K₂CuPbN₆O₁₂ in Fmmm, neutral oxygen vacancy (VO), 44-atom supercell
functional: HSE06
mean density of states in a window of roughly ±0.4 eV centred on EF: 0.011 states/eV per atom
net μ_spin per cell: 0.000 μB
largest atomic spin magnetic moment: 0.670 μB

SrAgBiSe₃ in P2₁/m, (010) surface, t_film = 10.4 Å
functional: HSE06
ionization energy: 5.87 eV

L21 MnCo₂Al, (110) surface, t_film = 6.0 Å
functional: r2SCAN
total magnetic moment per atom: 1.46 Bohr magnetons per atom

Pd2Se3 in R-3c, (0001) surface, 10.9 Å film
functional: r2SCAN+rVV10
mean density of states in a window of roughly ±0.4 eV centred on EF: 0.478 states/eV per atom

ordered AlP₀.₆As₀.₂Sb₀.₂ in R3m, sulfur substitutional on arsenic (SAs), substituted fraction x = 1/4
functional: HSE06
calculated width of the largest electronic gap close to EF: 0.489 eV
calculated E_LUMO − E_HOMO: 0.000 eV

ScZr2Al in P4/mmm, Hf substituting for Zr, 12.5% Hf
functional: HSE06
mean density of states in a window of roughly ±0.4 eV centred on EF: 0.840 states/eV per atom

MgAg₂Cu in Fm3̄m, (110) surface, t_film = 11.1 Å
functional: HSE06
vacuum work function: 4.22 eV

ordered TiMo₀.₅W₀.₅Co₃Pt₃ in I4̄2m
functional: MACE-MPA-0 (machine-learned potential)
compression modulus: 226 GPa

BeHg5Te6 in Cm, (010) surface, 20.2 Å film
functional: LDA
calculated Eg: 0.26 eV

cobalt (Co) in P6/mmm, (0001) surface, t_film = 6.4 Å
functional: PBEsol
mean density of states in a window of roughly ±0.2 eV centred on EF: 1.259 states/eV per atom
spin polarisation in the vicinity of the Fermi level: -75.79 %
largest atomic spin magnetic moment: 1.697 μB
orbital part of the moment on the most strongly magnetic element: 0.067 μB

BaCuSnSb in Cmcm, (100) surface, t_film = 11.8 Å
functional: PET-MAD-S 1.6 (machine-learned potential)
surface formation energy: 0.74 J/m2

double perovskite cesium sodium iron chloride, neutral chlorine vacancy (VCl), 30-atom supercell
functional: HSE06
net μ_spin per cell: 14 μB
largest atomic spin magnetic moment: 4.198 μB

TaCrAlC in P6₃mc
functional: PBEsol
average volume per atom: 12.5 Å3/atom

TiMnRhGe, (110) thin film, ~13 Å thick, outermost Ge replaced by Sn
functional: PBEsol
total magnetic moment per atom: 0.20 Bohr magnetons per atom

RhNi₄ in I4/m, (100) surface, t_film = 8.4 Å
functional: HSE06
remark: doubtful: the cells may be in different spin or electronic states, so their differences needn't come from the stated change
vacuum work function: 4.45 eV

MoW₂Al₃O₁₂ in C2/m
functional: r2SCAN
remark: doubtful: the cell and its end members may not have kept one structure
alloy formation enthalpy from the Cmmm parent compounds WAlO₄ and MoAlO₄: -23.36 meV atom⁻¹